Calculated properties

Compound & Space group & System & Method & Remark & Result \\
\hline
wurtzite AlN & P63mc, #186 & nearest-neighbor Zn_Al–Li_Al pair, charge -1, spin 1, about Cs symmetry, nucleus: Li with 4 N at 1.92 to 2.23 Å, part of the defect, 2.23 Å from the atom with the most spin & HSE06 hybrid DFT & - & isotropic hyperfine constant a(⁷Li) -2.17 MHz; lithium-7 axial hyperfine parameter (A∥ − a_iso)/2 -1.76 MHz; quadrupole coupling constant χ(⁷Li) 0.37 MHz; quadrupole asymmetry parameter 0.45; Voronoi spin population of the atom 0.071 electrons; local p-channel spin population (PAW-sphere projection) 0.008 electrons \\
nitrogen substituting for oxygen in amorphous gallium zinc oxide with Ga:Zn = 1:2 & - & - & HISS & a learned potential made the glass; not checked against measurements, and a related check on crystals missed; a single hole may be bound too weakly & transition energy E(+1/0), standard deviation over sites 0.42 eV; transition energy E(0/-1), standard deviation over sites 0.40 eV; width (standard deviation) of the distribution over sites of VBM-referenced (+1/0) transition levels 0.43 eV; width (standard deviation) of the distribution over sites of VBM-referenced (0/-1) transition levels 0.43 eV \\
Ni2Si & Pnma, #62 & vacancy-mediated migration of Fe, substitutional on the Ni site, paired with a Ni vacancy, b < a < c setting & optB86b-vdW on r2SCAN geometries & not checked against measurements; activation energies built on it missed their lab check & Em along [010] 1.23 eV; upper limit of the migration energy within the (100) plane 1.54 eV; upper-bound activation energy for migration in three dimensions 1.88 eV; highest transition-state energy among the impurity hops, referenced to the ground-state impurity–vacancy complex 1.23 eV \\
gaseous CFBr & - & name: bromofluoromethylene & binary-encounter-Bethe (BEB) theory on Hartree-Fock orbitals with an ωB97M-V threshold & this method missed its lab check & maximum total ionisation cross section by electron impact 6.32 Å² \\
A-La2O3 & - & Cr_La defect, total magnetization (μB): 2 for q = +1, 3 for q = 0 & DD-r2SCAN & the host also self-traps holes; such values missed their lab check & vertical luminescence energy for valence-band hole capture, initial defect charge 0 1.41 eV; vertical absorption energy for exciting a valence band electron to the defect at charge +1 4.81 eV \\
GeSe with an amorphous structure & - & reaction Ge-Ge + CH3OH → Ge-OCH3 + H-Ge of one molecule with one Ge-Ge bond, product, at a typical 2.47 Å Ge–Ge bond, attacked Ge bonded to 2 Se and 2 Ge, leaving Ge to 2 Se and 2 Ge at 91°, 102° and 151° to the bond & r2SCAN+rVV10 & a learned potential made the glass; other bonds change too & internuclear distance r(Ge–Ge), attacked atom to leaving atom 3.43 Å; Ge–O distance (attacked atom to the molecule's O) 1.82 Å; distance between the attacking molecule's oxygen and the transferring hydrogen 2.36 Å; Ge(leaving)–H(transferred) distance 1.53 Å \\
near-interface Si dangling bond (three N neighbours) with an extra Br, SiO2 on Si3N4 & - & 6.8 Å deep in a-Si3N4, measured from interface 1 & HSE06 hybrid DFT & one site in one model & total spin magnetic moment (q = +1) 1 Bohr magnetons; shortest bond distance from the Br atom, to a neighbouring Si, charge state +1 2.301 Å; IAO charge of the Br atom, charge state +1 -0.01 e; maximum Hirshfeld spin moment on a single atom (N), charge state +1 0.49 Bohr magnetons \\
Al(CH3)3 on Al-precovered Mo(321) (5.4 Al/nm²) & - & lateral cell area: 1.11 nm² & rev-vdW-DF2 & an adsorbed state may be short-lived; it may split as it lands & minimum adsorbate–surface Al–Mo distance 2.81 Å; shortest bond from adsorbate Al to surface Al 3.09 Å; minimum adsorbate–surface C–Mo distance 2.45 Å; d_max(Al-C) within the adsorbate 2.09 Å \\
Si etch reaction in which OH⁻(aq) accompanied by N(CH3)4⁺(aq) cleaves the Si-Si bond of the model cluster SiH2(OH)-SiH3 & - & associative mechanism, 3 additional explicit waters, preformed etchant complex at 1 mol/L & ωB97M-V/SMD//B3LYP-D4 & this method missed its lab check & relative electronic energy of the product complex (separated reactants set to zero) -171.2 kJ mol⁻¹ \\
layered hexagonal (held flat) GaN with Li on 8.33% of the cation sites and Ta on 8.33% of the cation sites & - & stress-free, one quasi-random Ga40Li4Ta4N48 cell & r2SCAN meta-GGA & not checked against measurements & a-axis lattice constant 3.335 Å; c-axis length 4.688 Å \\
aqueous half-reaction [CeF4(H2O)4] + e⁻ ⇌ [CeF4(H2O)3]⁻ + H2O & - & - & ωB97M-V/SMD//B3LYP-D4 with 12 explicit outer waters & the method's mean absolute error on like measurements is 0.19 V & standard reduction potential E° versus the standard hydrogen electrode 0.92 V \\
SnO2 & P42/mnm & cleavage on the (110) plane, rutile-type structure, cut between atomic planes 0.75 Å apart, with O outermost on both sides & r2SCAN meta-GGA & - & rigid-body separation energy E_sep at a crack opening of 0.15 Å 0.162 J/m2; rigid-body separation energy E_sep at a crack opening of 0.3 Å 0.513 J/m2; rigid-body separation energy E_sep at a crack opening of 0.45 Å 0.920 J/m2; rigid-body separation energy E_sep at a crack opening of 0.6 Å 1.321 J/m2; rigid-body separation energy E_sep at a crack opening of 0.8 Å 1.795 J/m2; rigid-body separation energy E_sep at a crack opening of 1.05 Å 2.267 J/m2 \\
ZrB2 & P6/mmm & (11-20) surface, AlB2-type structure, 15.8 Å slab, with a stepped cut in a cell of 5.49 × 7.10 Å, on one of the slab's two faces, for the B atom 1.51 Å below the outermost atom & r2SCAN meta-GGA & - & partial charge from Bader analysis -1.21 e; nearest-neighbor B-B distance 1.767 Å \\
a-InGaO (In:Ga = 3:1) & - & nearest metal to an H on metal at interstitial H (charge -1) & r2SCAN ΔSCF & not checked against measurements; a learned potential made the glass; some sites include a lasting rearrangement of the glass; most sites probably have a lower form & 1σ of the Ga 2p CLS (N = 8 sites with Ga as that atom) 0.22 eV \\
Nb-doped In2O3 (Ia-3, 4.8×10²⁰ cm⁻³, 1.56% of In sites substituted) & - & ordered array of neutral impurities, 6 nearest-neighbor O, pure host's r2SCAN lattice, local symmetry 2, spin-orbit coupling neglected & LAK on r2SCAN geometries & the same calculation in HSE06 missed its lab check & theoretical bandgap shift upon doping, measured between the host-like band edges 0.036 eV \\
Ni(CH2CHCH2)Cp adsorbed on Ni/Si-terminated NiSi(111) precovered with 1.7 CH2CHCH2 per nm² & - & lateral cell area: 1.16 nm² & rev-vdW-DF2 & - & minimum adsorbate–surface Ni–Si distance 2.21 Å; minimum adsorbate–surface C–Si distance 1.94 Å; d_max(Ni-C) within the adsorbate 2.18 Å; longest C-C bond length in the adsorbate 1.49 Å \\
diamond cubic Si & Fd-3m & Pt on Si's site next to interstitial Li, charge 0, spin 1/2, about C1 symmetry, nucleus: Si with 3 Si at 2.35 to 2.38 Å, 1 Pt at 2.36 Å and 1 Li at 2.67 Å, 2.36 Å from the atom with the most spin & DD-PBE0 on HSE06 geometries & the ground state is unsure; the isotropic part lacks core polarization & isotropic HFCC of ²⁹Si -84.3 MHz; anisotropic HF interaction constant b for ²⁹Si (defined by A∥ = a + 2b) -18.4 MHz \\
monoclinic HfO2 & P21/c & S on O's site next to Y on Hf's site, charge -1, on the O site with 3 Hf at 2.04 to 2.14 Å, atom: Hf with 6 O at 2.05 to 2.28 Å and 1 S at 2.38 Å, 2.4 Å from the defect & r2SCAN meta-GGA & - & ground-state partial charge on hafnium from Bader analysis 2.54 e; change in Hf Bader charge relative to the perfect crystal -0.11 e \\
one Bi atom on a free-standing 1H-MoSe2 sheet with an O impurity on one Se site of the upper surface & - & at the transition state for crossing the sheet & r2SCAN+rVV10 & - & shortest Bi–Mo distance d_min 2.68 Å; E_def(sheet) 6.64 eV \\
thermal ALD of NiAl on Al-terminated NiAl(100) from Ni(iPr-dad)2, then Al(CH3)3, then H2 & - & doses: 10 Pa for 2 s then 100 Pa for 10 s then 100 Pa for 10 s, with 5 s purges, iPr-dad: 1,4-diisopropyl-1,4-diazabutadiene & a mean-field microkinetic model on optB88-vdW//rev-vdW-DF2 (worse than guessing on published processes) & this model missed its lab check; the model has no sink for the precursor's carbon, so any that stays limits growth; no growth of NiAl, with solid AlN favoured; that may be false, as this functional puts deposition too far uphill & net Al loading per cycle at T = 100 °C 0.00 atoms/nm²; net Ni loading per cycle at T = 100 °C 0.00 atoms/nm² \\
a free-standing (11-20) film of 10 cation layers cut from wurtzite (P63mc) GaN & - & with 3 H2O taken up on each face per 29 Å² cell & r2SCAN+rVV10 & not checked against measurements; sensitive to the arrangement of H; the k-mesh can miss a band edge & EA (bulk band edge, mean of both faces) 3.41 eV \\
hydroxylated α-Al2O3(0001) slab carrying 15.3 bridging OH groups per square nanometer of surface & - & C atom (in a molecule with no bond to the surface; bonded to 2 H, C and Ru; one of 2 alike) of intact adsorbed (2,4-dimethylpentadienyl)(ethylcyclopentadienyl)ruthenium, θ = 0.73 nm⁻² & r2SCAN ΔSCF on r2SCAN+rVV10 geometries & its lab check passed, but had no case like this & binding energy Eb of the carbon 1s level with respect to the vacuum level of the surface without adsorbates (calibrated to one measured line) 288.00 eV \\
bare (111)-oriented palladium surface & - & intact adsorbed aniline, θ = 0.95 nm⁻² & r2SCAN on r2SCAN+rVV10 geometries & - & work function with the adsorbate present 4.15 eV \\
excess carbon atom in a-Ti42Si8N50 & - & ground-state site, average across supercells & r2SCAN meta-GGA & a most stable site has a host atom moved to another place, and a lower one may have been missed; a learned potential made the glass & coordination number of C 6 \\